DFT results

Calculations on interstitial Ti in diamond cubic Si (Fd-3m) (charge +1, spin 3/2, about Td symmetry, nucleus: Si with 4 Si at 2.35 to 2.36 Å, 5.95 Å from the atom with the most spin, mean of 12 alike) with r2SCAN on HSE06 geometries yield a net spin on the atom (in its Voronoi cell) of 0.005 electrons.